DFT results

With ωB97M-V/SMD//B3LYP-D4 with no outer waters, we obtain for [SiO2(C6H5O3)(OH)]²⁻ dissolved in water (tetrahedral, singlet, ligand bound by 1 phenolic O; ligand, in any protonation state: maltolate) a Wiberg bond order from Si to the ligand's phenolic O of 0.51, a Wiberg bond order from Si to oxo of 1.02 and a Wiberg bond order from Si to hydroxide of 0.61.